Calculated properties

We ran r2SCAN on CsPb(BF4)3 [No. 8] and found that its volume is 16.2 Å^3/atom.

When CaLa2Co2 [Cmmm] is calculated with r2SCAN, the C44 is 13.2 GPa, the C55 is 12.3 GPa and the C66 is 22.6 GPa.

When RbTcF6 [No. 166] is calculated with HSE06, the calculated Eg is 2.00 eV.

When Ca2Zn3Ga5 [No. 72] is calculated with r2SCAN, the imaginary part of the interband dielectric function at 3 eV is 20 and the imaginary part of the interband dielectric function at 5 eV is 5.7.

We ran r2SCAN on LiZr2Cd5 [No. 139] and found that its Zr 4d partial density of states at the Fermi level per eV per Zr atom is 1.31 and its Cd 4d partial density of states at the Fermi level per eV per Cd atom is 0.011.

When C3H9Br3P2 [No. 14] is calculated with r²SCAN+rVV10, the hole effective mass along [010] is 0.94 m_e, the m* of holes at 6° from the c-axis is 3.0 m_e and the hole effective mass at 6° from the normal to the bc plane is 23 m_e.

When Sc6CoBi2 [No. 189] is calculated with r2SCAN, the number of electrons in occupied 6p states per Bi atom is 4.0 and the EF-referenced center of mass of the occupied Bi 6p partial DOS is -3.21 eV.

When γ-GaSe is calculated with r²SCAN+rVV10, the density of states effective mass for electrons is 0.33 m_e, the NC (300 K) is 4.9e+18 cm⁻³, the energy distance from the lowest conduction band to the next is 0.56 eV, the hole mass is 0.37 m_e, the effective hole mass for density of states calculations is 0.72 m_e and the effective density of states for holes at T = 300 K is 1.5e+19 cm⁻³. Experiment gives GaSe (phase not stated) a hole mass of 0.5 m_e (density-of-states, approximate value, p-type, Hall constant).

We ran r2SCAN on LiCuPu2O8 [No. 65] and found that its volume is 11.9 Å^3/atom.

We ran HSE06 on VOI2Br [C2/m] and found that its calculated Eg is 0.00 eV.

We ran r2SCAN on Ti5Ru [P63/mmc] and found that its EFG Vzz (Ru) is 13.8 ×10²¹ V/m², its Ru quadrupolar asymmetry parameter ηQ is 0.00, its size of the Ru NMR quadrupolar coupling CQ is 153 MHz and its position of the highest-frequency peak in the ruthenium NQR spectrum is 45.9 MHz.

When Ca2Ni3Zn [No. 194] is calculated with r2SCAN, the hyperbolic bandwidth is 0.00 eV and the average interband contribution to Im(ε) in the 800–2500 nm range is 43.